First-principles data

Compound & Space group & System & Functional & Remark & Result \\
\hline
CHCCHO* → CHCCO* + H* on Cu(111) & - & - & harmonic transition-state theory on RPBE//rev-vdW-DF2 & - & log10 of the forward rate coefficient in s⁻¹ at 200 °C 3.6; log10 of the forward rate coefficient in s⁻¹ at 300 °C 5.3; log10 of the forward rate coefficient in s⁻¹ at 400 °C 6.6; log10 of the backward rate constant in site⁻¹ s⁻¹ at 300 °C and unit coverages 5.9; log10 of the reactive sticking probability at 300 °C -7.2 \\
Rh growth on Rh(111) by thermal ALD with alternating pulses of Rh(acac)3 and O$_{3}$ & - & doses: 10 Pa for 2 s then 100 Pa for 10 s, with 5 s purges, acac: acetylacetonate & a mean-field microkinetic model on rev-vdW-DF2 (worse than guessing on published processes) & this model missed its lab check; the model has no sink for the precursor's carbon, so any that stays limits growth; rests on which adsorbates are assumed to crowd each other; the precursor may go on decomposing, so the real window may end far lower; the film may be impure & minimum temperature of the ALD window, scanned from 50 to 400 °C 175 °C \\
the gas-phase reaction BCl2(OH) → BCl2 + OH & - & - & PBE0-D3(BJ) & not checked against measurements & bond dissociation enthalpy (BDE) at 298 K 598.6 kJ mol⁻¹; entropy change of the reaction at 298 K and 1 bar 158 J/(mol K) \\
adsorbed Al(CH$_{3}$)$_{2}$F on Al/Co-terminated CoAl(110) & - & - & optB88-vdW//rev-vdW-DF2 & the same calculation in rev-vdW-DF2 missed its lab check; some starts fell apart, so it may be short-lived & ΔE$_{ads}$ (negative for stable adsorption) -1.33 eV; E$_{form}$ using solid Al and CH$_{4}$, HF and H$_{2}$ gases as references -1.67 eV \\
baddeleyite (ZrO$_{2}$) & - & F-on-O substitution (F$_{\mathrm{O}}$), threefold-coordinated O site, +1 charge state, free-carrier scattering neglected, defect concentration 1×10²⁰ cm⁻³, directionally averaged & r²SCAN + T-matrix and Boltzmann transport & this method missed its lab check on dopants that give free carriers; the defect's scattering is probably a little low; the host's anharmonic force constants fit less well than usual & κ$_{L}$ at 200 K 16.5 W/mK; κ$_{L}$ at 400 K 7.78 W/mK; κ$_{L}$ at 600 K 5.36 W/mK \\
a-InGaZnO$_{4}$ (cooling rate 3 K/ps) & - & Zn atom (bonded to 4 O; 3.57 Å from the defect) at an O vacancy (charge 0; the missing O was bonded to 1 Ga and 3 Zn; nearest metals Ga at 1.6 Å, Zn at 1.8 Å, Zn at 1.8 Å, Zn at 3.1 Å and Ga at 3.4 Å) & r²SCAN & not checked against measurements; a learned potential made the glass; with the core hole its sign may differ & initial-state Zn 1s core-level binding energy shift relative to the Zn average in the defect-free film -0.03 eV; initial-state Zn 1s core-level binding energy shift relative to the same atom in the defect-free structure 0.01 eV \\
C & Fd-3m & in compression along [110], other stresses relaxed & r²SCAN & - & change in volume when compressed to 0.8% strain -0.7 %; change in volume when compressed to 2% strain -1.8 %; change in volume when compressed to 4% strain -3.5 %; change in volume when compressed to 6% strain -5.3 %; change in volume when compressed to 8% strain -7.1 %; change in volume when compressed to 10% strain -8.9 % \\
ZrHfO$_{4}$ & No. 65 & Br-on-O substitution (Br$_{\mathrm{O}}$), site 4g, first coordination shell of 1 Hf and 2 Zr, d$_{avg}$ = 2.10 Å & DD-RSH-CAM & a lower state may be missing; a further charge may be stable; this method missed its lab check & maximum stable charge state, q$_{max}$ 1 e; q$_{min}$ (lowest stable charge state) -1 e \\
β-Si$_{3}$N$_{4}$ & No. 176 & As-on-N substitution (As$_{\mathrm{N}}$), at the N site with 3 Si neighbors (average distance 1.73 Å), spin moment 1 μB in the +1 charge state and 0 μB in the 0 charge state, with the 0 charge state in a metastable structure & r²SCAN & one charge is never the lowest (negative U); such energies were too low in their lab check & E$_{em}$^vert (e⁻ capture, initial q = +1) 2.43 eV; vertical excitation energy from the defect level to the CBM, initial charge state 0 3.93 eV; vertical emission energy for radiative capture of a hole by the defect in charge state 0 1.05 eV; vertical photoionisation energy for hole release from charge state +1 2.56 eV \\
HfO$_{2}$ on GaAs(001) (Ga-term.) & - & As atom (bonded to 4 Ga at 2.38 to 2.44 Å; 2.2 Å into the GaAs from the interface) in a stack & HSE06 & one small model of the interface & ground-state IAO charge of As -0.15 e \\
crystalline W(C$_{6}$H$_{6}$)$_{2}$ & - & molecular crystal, space group Pa-3, 4 formula units per primitive cell, hypothetical packing copied from the Cr analogue & rev-vdW-DF2 & this method missed its lab check on differences between like compounds; the crystal wasn't fully relaxed & zero-point energy change on sublimation -2.0 kJ mol⁻¹ \\
an isolated pair of neutral S and Pb atoms & - & lowest electronic state found, the interaction energy over the bare nuclei's repulsion & scalar-relativistic r²SCAN & not checked against measurements; lacks spin-orbit coupling, which matters here & Coulomb screening factor for atoms 1 Å apart 0.00819; Coulomb screening factor for atoms 1.1 Å apart 0.00587; Coulomb screening factor for atoms 1.2 Å apart 0.00420; Coulomb screening factor for atoms 1.3 Å apart 0.00297; Coulomb screening factor for atoms 1.4 Å apart 0.00202; Coulomb screening factor for atoms 1.5 Å apart 0.00130 \\
Si(OSiH$_{3}$)(OH)$_{2}$–CH$_{3}$ + HF (aqueous Si–C cleavage, low-k organosilicate cluster model) & - & 3 additional explicit water molecules, 1 M etchant, associative mechanism & LC-ωPBE-D3(BJ)/SMD//B3LYP-D4 & this method missed its lab check & Gibbs free energy of activation ΔG‡ at 25 °C for the greatest climb from the reactants or any previously reached minimum 164.0 kJ mol⁻¹; log10 of the per-bond transition state theory rate in s⁻¹ at 25 °C in 1 M etchant -15.9 \\
the reaction 51/13 Al3Ta(s) + Ta(N(CH3)2)5(g) → 22/13 Al4C3(s) + 5 AlN(s) + 64/13 TaC(s) + 15 H2(g) & - & - & RPBE//rev-vdW-DF2 & this method missed its lab check, putting depositions too far uphill & electronic energy change of the reaction, ΔE -8.37 eV; reaction free energy ΔG(T = 200 °C, p$_{i}$ = 1 bar for each gas) -19.08 eV; reaction free energy ΔG(T = 300 °C, p$_{i}$ = 1 bar for each gas) -20.59 eV; reaction free energy ΔG(T = 400 °C, p$_{i}$ = 1 bar for each gas) -22.15 eV \\
a-In–Ga–Zn–O with cation ratio In:Ga:Zn = 10:1:1 & - & In atom (bonded to 5 O; to 4 O without the defect; 3.19 Å from the defect) at an O vacancy (charge 0; the missing O was bonded to 3 In; nearest metals In at 1.4 Å, In at 2.1 Å, In at 2.2 Å, In at 3.2 Å and In at 3.6 Å) & LAK on r²SCAN geometries & such values missed their lab check, which had only other elements; a learned potential made the glass & ¹¹⁵In C_Q 281 MHz \\
the gas-phase dissociation NbF5⁺ → NbF4⁺ + F & - & - & ωB97M-V//ωB97X-D3(BJ) & not checked against measurements & dissociation energy at 0 K 0.26 eV \\
amorphous indium zinc oxide with an atomic In:Zn ratio of 1:5 & - & Zn atom (bonded to 4 O; 3.99 Å from the defect) at interstitial H (charge +1; as a hydroxyl; nearest metals Zn at 2.4 Å, Zn at 2.4 Å, Zn at 2.4 Å, Zn at 2.5 Å and Zn at 2.5 Å) & r²SCAN & not checked against measurements; a learned potential made the glass; without the cell's charged background, about 0.2 eV higher per unit of positive charge; with the core hole its sign may differ & initial-state Zn 1s core-level binding energy shift relative to the Zn average in the defect-free film -0.32 eV; initial-state Zn 1s core-level binding energy shift relative to the same atom in the defect-free structure -0.02 eV \\
decomposition step of surface-bound cyclic CCH(O)CH$_{2}$CH$_{2}$CCHCH$_{2}$CH$_{2}$ to cyclic CCH(O)CH$_{2}$CH$_{2}$CCHCH$_{2}$CH plus adsorbed H on Ir(111) & - & - & harmonic transition-state theory on rev-vdW-DF2 & this method missed its lab check on barriers & log10 of the forward rate coefficient in s⁻¹ at 200 °C 12.2; log10 of the forward rate coefficient in s⁻¹ at 300 °C 12.4; log10 of the forward rate coefficient in s⁻¹ at 400 °C 12.5; log10 of the backward rate constant in site⁻¹ s⁻¹ at 300 °C and unit coverages 6.0 \\
wurtzite AlN & - & B-on-Al substitution (B$_{\mathrm{Al}}$), charge +1, spin 1/2, about Cs symmetry, nucleus: Al with 4 N at 1.86 to 1.88 Å, 1.88 Å from the atom with the most spin, mean of 2 alike & PBEsol on HSE06 geometries & the sign means little, as η is near 1 & quadrupole coupling constant C$_{Q}$(²⁷Al) -3.21 MHz \\
gaseous AlMe2(NHMe) & - & name: dimethyl(methylamido)aluminium & B2GP-PLYP-D3(BJ)//ωB97X-D3(BJ) & - & first vertical ionization energy 8.74 eV \\
interstitial In in amorphous Ta$_{2}$O$_{5}$ & - & charge +3, Fermi level at the gap centre, ⟨lowest-energy site⟩ averaged over the simulation cells & r²SCAN+rVV10 on r²SCAN geometries & not checked against measurements; a learned potential made the glass & heat of solution relative to bulk In -1.77 eV; E$_{sol}$ (ref. free In atom) -4.41 eV \\
[Ce(NH$_{2}$O)(H$_{2}$O)$_{6}$]²⁺ dissolved in water & - & dodecahedral, doublet, ligand bound by 1 O on N and 1 amine N; ligand, in any protonation state: hydroxylamine & B3LYP-D4/C-PCM with 12 explicit outer waters & - & mean bond length from Ce to the ligand's O on N 2.341 Å; average distance from cerium to the coordinated amino nitrogen 2.538 Å; mean cerium–oxygen distance for inner-sphere water ligands 2.602 Å; number of H-bonds donated to outer-shell waters 12; number of HOH···solute hydrogen bonds from the outer waters 6 \\
wurtzite ZnO & P63mc & N on O's site next to N on O's site, charge -1, spin 1/2, about Cs symmetry, nucleus: Zn with 1 N at 1.93 Å and 3 O at 2.00 to 2.02 Å, 1.93 Å from the atom with the most spin & r²SCAN on HSE06 geometries & the isotropic part lacks core polarization & a$_{iso}$(⁶⁷Zn) -16.6 MHz; axial component (A∥ − A$_{iso}$)/2 of the ⁶⁷Zn hyperfine tensor 1.60 MHz \\
(110) face of bare molybdenum & - & ordered monolayer of the carboxylic acid C3H6O2 (R-COOH → RCOO* + ½ H2, R = ethyl), 2-molecule cell, 4.09 molecules/nm² & rev-vdW-DF2 & a carboxylate has bent over, and binds through its carbon too & avg. no. of bonds to substrate 6 per molecule; mean d(O_mol–Mo_surf) 2.18 Å; mean d(C_mol–Mo_surf) 2.43 Å \\